compound & case & theory & remark & result \\
\hline
TiCl4 + SiI3 → TiCl3 + SiClI3 reaction with all species adsorbed on Si-terminated TiSi2(111) in the C54 structure & - & harmonic transition-state theory on RPBE//rev-vdW-DF2 & further bonds break past the saddle & log10 of the forward reaction rate per site in s⁻¹ at unit coverages and 200 °C 2.9; log10 of the forward reaction rate per site in s⁻¹ at unit coverages and 300 °C 4.6; log10 of the forward reaction rate per site in s⁻¹ at unit coverages and 400 °C 5.8; base-10 logarithm of the per-site reverse rate constant in s⁻¹ at 300 °C and unit coverages 7.0 \\
CHCCH* + O* → CHCC* + OH* step on the (111) surface of Mo & - & harmonic transition-state theory on optB88-vdW//rev-vdW-DF2 & the same calculation in rev-vdW-DF2 missed its lab check on barriers & log10 of the forward reaction rate per site in s⁻¹ at unit coverages and 200 °C 0.1; log10 of the forward reaction rate per site in s⁻¹ at unit coverages and 300 °C 2.4; log10 of the forward reaction rate per site in s⁻¹ at unit coverages and 400 °C 4.1; base-10 logarithm of the per-site reverse rate constant in s⁻¹ at 300 °C and unit coverages 4.8 \\
elementary step SiH2F* → SiH2* + F* at the Si/Ti-terminated (0001) surface of Ti5Si3 & - & harmonic transition-state theory on rev-vdW-DF2 & this method missed its lab check on barriers; the program warned about an electronic state; the barrier may be too low, as DFT didn't follow the whole path & log10(k_f/s⁻¹) at 200 °C 8.6; log10(k_f/s⁻¹) at 300 °C 9.4; log10(k_f/s⁻¹) at 400 °C 9.9; base-10 logarithm of the per-site reverse rate constant in s⁻¹ at 300 °C and unit coverages 2.8 \\
the reaction C2H2* → CHC* + H* on Cu(111) & - & harmonic transition-state theory on r2SCAN+rVV10//rev-vdW-DF2 & the same calculation in rev-vdW-DF2 missed its lab check on barriers & log10(k_f/s⁻¹) at 200 °C -2.7; log10(k_f/s⁻¹) at 300 °C 0.2; log10(k_f/s⁻¹) at 400 °C 2.2; base-10 logarithm of the per-site reverse rate constant in s⁻¹ at 300 °C and unit coverages 3.4; log10 of the reaction probability per gas-surface collision at 300 °C -0.4 \\
WO2Cl2* + Al* → WO2Cl* + AlCl* step on the (110) surface of W & - & harmonic transition-state theory on RPBE//rev-vdW-DF2 & a pose with a barely broken bond is lower; the barrier may be too low, as DFT didn't follow the whole path & log10 of the forward reaction rate per site in s⁻¹ at unit coverages and 200 °C 11.7; log10 of the forward reaction rate per site in s⁻¹ at unit coverages and 300 °C 11.9; log10 of the forward reaction rate per site in s⁻¹ at unit coverages and 400 °C 12.1 \\
reaction Ti(N(CH3)2)2(NH)Cl* → Ti(N(CH3)2)2NCl* + H* on N/Ti-terminated TiN(100) & - & harmonic transition-state theory on RPBE//rev-vdW-DF2 & - & log10(k_f/s⁻¹) at 200 °C -3.7; log10(k_f/s⁻¹) at 300 °C -0.8; log10(k_f/s⁻¹) at 400 °C 1.2; base-10 logarithm of the per-site reverse rate constant in s⁻¹ at 300 °C and unit coverages 5.6 \\
scission of surface-bound CH3C(N)NC into surface-bound CH3CN and CN on Ir(111) & - & harmonic transition-state theory on r2SCAN+rVV10//rev-vdW-DF2 & the same calculation in rev-vdW-DF2 missed its lab check on barriers & log10(k_f/s⁻¹) at 200 °C 4.1; log10(k_f/s⁻¹) at 300 °C 5.9; log10(k_f/s⁻¹) at 400 °C 7.1; base-10 logarithm of the per-site reverse rate constant in s⁻¹ at 300 °C and unit coverages 7.3 \\
the reaction Ru(PhEt)(chd)* → Ru(cyclo[C(CHCH3)CHCHCHCHCH])(chd)* + H* on Ru(0001) precovered with 0.6 PhEt per nm² & 1.59 nm² cell, PhEt: ethylbenzene, chd: 1,3-cyclohexadiene & harmonic transition-state theory on RPBE//rev-vdW-DF2 & may be too fast, as any rise to the separated fragments isn't counted; the reactant is unbound in this method, so this means little & log10(k_f/s⁻¹) at 200 °C 9.3; log10(k_f/s⁻¹) at 300 °C 10.0; log10(k_f/s⁻¹) at 400 °C 10.5 \\
the reaction SiH4* + F* → SiH3* + HF* on Ru/Si-terminated CsCl-type RuSi(110) & - & harmonic transition-state theory on rev-vdW-DF2 & this method missed its lab check on barriers & log10 of the forward reaction rate per site in s⁻¹ at unit coverages and 200 °C 0.5; log10 of the forward reaction rate per site in s⁻¹ at unit coverages and 300 °C 2.7; log10 of the forward reaction rate per site in s⁻¹ at unit coverages and 400 °C 4.3; base-10 logarithm of the per-site reverse rate constant in s⁻¹ at 300 °C and unit coverages 8.5 \\
elementary reaction Ti(CH3C(CH2)CH3)Cl3* → TiCl3* + CH3C(CH2)CH3* on the Al termination of Al3Ti(110) & - & harmonic transition-state theory on r2SCAN+rVV10//rev-vdW-DF2 & the same calculation in rev-vdW-DF2 missed its lab check on barriers; may include the slab's own magnetism; the barrier may be far too high, as the path may not begin at the reactant's lowest pose & log10(k_f/s⁻¹) at 200 °C 8.7; log10(k_f/s⁻¹) at 300 °C 9.6; log10(k_f/s⁻¹) at 400 °C 10.3; base-10 logarithm of the per-site reverse rate constant in s⁻¹ at 300 °C and unit coverages 8.0 \\
HCl* dissociation to Cl* and H* on the Al/Ni-terminated NiAl(110) surface & - & harmonic transition-state theory on optB88-vdW//rev-vdW-DF2 & the same calculation in rev-vdW-DF2 missed its lab check on barriers & log10(k_f/s⁻¹) at 200 °C 11.2; log10(k_f/s⁻¹) at 300 °C 11.4; log10(k_f/s⁻¹) at 400 °C 11.6; base-10 logarithm of the per-site reverse rate constant in s⁻¹ at 300 °C and unit coverages 3.4; log10 of the reaction probability per gas-surface collision at 300 °C -0.4 \\
MoO(NH2)Cl2* → MoO(NH)Cl2* + H* on the Mo/N-terminated β-Mo2N(001) surface & - & harmonic transition-state theory on optB88-vdW//rev-vdW-DF2 & the same calculation in rev-vdW-DF2 missed its lab check on barriers & log10(k_f/s⁻¹) at 200 °C 0.0; log10(k_f/s⁻¹) at 300 °C 2.4; log10(k_f/s⁻¹) at 400 °C 4.0; base-10 logarithm of the per-site reverse rate constant in s⁻¹ at 300 °C and unit coverages 2.0 \\